{"compound": "TaCu4Al5", "space_group": "P4/mmm, tetragonal", "method": "DFT (r2SCAN)", "ΔH_f [eV/atom]": -0.20}
{"compound": "Hf5C4O", "space_group": "R-3m, rhombohedral", "method": "optB88-vdW", "remark": "doubtful: it includes the strain energy of another functional's geometry", "ΔH_f [eV/atom]": -1.46}
{"compound": "VMnGa", "space_group": "I4mm, tetragonal", "method": "DFT (r2SCAN)", "ΔH_f [eV/atom]": -0.11}
{"compound": "Sr3Mg2P4", "space_group": "C2/m", "method": "vdW-DF", "remark": "doubtful: it includes the strain energy of another functional's geometry", "ΔH_f [eV/atom]": -1.13}
{"compound": "SrMg5P4", "space_group": "P-3m1", "method": "optB86b-vdW", "remark": "doubtful: it includes the strain energy of another functional's geometry", "ΔH_f [eV/atom]": -0.87}
{"compound": "Mo2ZrTiSi4", "space_group": "Pm", "method": "MS2", "remark": "doubtful: it includes the strain energy of another functional's geometry", "ΔH_f [eV/atom]": -0.38}
{"compound": "WV2SnS8", "space_group": "P2/m, monoclinic", "method": "r2SCAN+D3(BJ)", "remark": "doubtful", "ΔH_f [eV/atom]": -0.79}
{"compound": "In4ZnS3", "space_group": "P2/c", "method": "DFT (PBEsol)", "ΔH_f [eV/atom]": -0.31}